Sc5BiSe4 (space group Immm), (010) surface, 8.3 Å film / DFT (r2SCAN) / average DOS within approximately ±0.2 eV of the Fermi level: 0.539 states/eV per atom
Zr8C3N4O (space group R-3m) / DFT (r2SCAN) / average DOS within approximately ±0.4 eV of the Fermi level: 0.260 states/eV per atom
Al3Cu2 (space group P-3m1) / hybrid DFT (HSE06) / average DOS within approximately ±0.4 eV of the Fermi level: 0.218 states/eV per atom
Al4Ca (space group I4/mmm), scandium incorporated on the calcium sublattice, 1 in 9 / hybrid DFT (HSE06) / average DOS within approximately ±0.4 eV of the Fermi level: 0.319 states/eV per atom
GaBaSbF (space group P4/nmm) / DFT (PBEsol) / volume per atom: 24 Å³ per atom
GaNiCoTi (space group F-43m) / MACE-MPA-0 (machine-learned potential) / formation enthalpy: -0.5 eV atom⁻¹
PdScY (space group P-62m), (10-10)-oriented surface, 18.3 Å film / DFT (r2SCAN) / ⟨dNN⟩: 2.737 Å / slab thickness between the outermost nuclei: 17.11 Å / smallest interatomic separation: 2.524 Å
Al4Ga4N7P (space group Pm), lead incorporated on the aluminum sublattice (site 1 of 4), 1 in 8 / DFT (r2SCAN) / ΔE_sub: 5.6 eV
Zn3CdSe4 (space group P-4m2), phosphorus incorporated on the selenium sublattice (next to 4 Zn), 1 in 16 / hybrid DFT (HSE06) / ΔE_sub: 2.6 eV
Sn2GeSi2 (space group C2/m), (110) surface, 8.2 Å film, hydrogen-capped / HSEsol (remark: doubtful: this k-mesh is coarse for a metal) / ionization potential: 5.1 eV
SnPd (space group P6_3/mmc), (11-20)-oriented surface, 8.1 Å film / hybrid DFT (HSE06) (remark: doubtful: it includes the strain energy of another functional's geometry) / surface energy σ: 1.1 J/m2
IrV2Ti (space group F-43m), (110)-oriented surface, 8.5 Å film / DFT (r2SCAN) / ⟨dNN⟩: 2.523 Å / slab thickness between the outermost nuclei: 6.629 Å / smallest interatomic separation: 2.449 Å